1. Rb2Sn2S3 (I213): r2SCAN+rVV10 density 3.41 g/cm^3, E_coh per atom 3.45 eV per atom
2. Mn2O6Os (C2): r²SCAN volume 10.1 Å³ per atom
3. Rh3Sn2Sr (P6/mmm): r²SCAN net magnetization 0.00 Bohr magnetons per atom
4. CaNa2O4Ti (Pmn21): r2SCAN+U density 2.83 g/cm^3, formation energy ΔEcp relative to the most competing phases 47 meV atom⁻¹
5. Lu3PS3 (Pm-3m): HSE calculated band-gap energy 0.95 eV
6. half-Heusler RuSbV: r2SCAN+rVV10 density 8.46 g/cm^3, formation energy ΔEcp relative to the most competing phases 2 meV atom⁻¹, E_coh per atom 5.11 eV per atom
7. Na3Cu2SbO6 (C2/m): r²SCAN maximum on-site magnetic moment 0.66 μ_B, magnetisation μ0M 0.00 T
8. Hg2LaPd (Cmcm): GGA-PBE net magnetization 0.00 Bohr magnetons per atom
9. GdHTe (P-6m2): r²SCAN G-modulus 53.9 GPa, Young's modulus 129 GPa
10. PRhSi (Pmn21): r²SCAN net magnetization 0.00 Bohr magnetons per atom
11. AlRbS2 (I-4): HSE calculated Eg (direct) 4.08 eV
12. BrGaSe (Pnma): r2SCAN+rVV10 net magnetization 0.00 Bohr magnetons per atom
13. AlCr2CuSe4 (I-4): r2SCAN+rVV10 volume 22.6 Å³ per atom
14. La4O5Se (C2/m): GGA-PBE net magnetization 0.00 Bohr magnetons per atom
15. Ta4BeB7 (C2): r²SCAN net magnetization 0.00 Bohr magnetons per atom
16. Au3N3Ti4 (R-3m): r²SCAN formation enthalpy -1.29 eV per atom